First-principles data

| crystal | space group | case | method | calculated Eg (direct) [eV] |
|---|---|---|---|---|
| ordered Cs0.5Li0.5I | P4/nmm | - | r2SCAN+D4 | 4.636 |
| SnZn4Se5 | I-4 | - | HSE06 | 2.139 |
| ordered Mg0.2Zn0.8S0.8Se0.2 | R3m | on the lattice of CdZn4S4Se | PBEsol | 1.579 |
| Cd2HgZnS4 | R3m | +1% uniaxial strain along [1-100] | HLE17 | 1.523 |